Simulation summary

an O vacancy near the interface of amorphous La2O3 on amorphous HfO2 (4.3 Å into the amorphous HfO2 from interface 1, at a site bonded to 3 Hf) was studied in HISS (remark: one site in one model; shallow levels aren't counted; a nearby site is lower; a lower state of another sort isn't counted; includes a wider rearrangement of the stack; a lower structure may be missing), where its stable charge with the Fermi level at the VBM of amorphous La2O3 equals 2 e and its stable charge with the Fermi level at the CBM of amorphous La2O3 equals 0.00 e.

Within DFT-HSE06, H interstitial near the amorphous La₂O₃/amorphous SiO₂ interface (charge-dependent bonding (+1: 1 La + 1 O, -1: 3 La), 3.0 Å within a-La₂O₃ from interface 2) (remark: one site in one model; shallow levels aren't counted; its depth differs with its charge) is found to have a stable charge with the Fermi level at the VBM of amorphous La2O3 of 1 e and a stable charge with the Fermi level at the CBM of amorphous La2O3 of -1 e.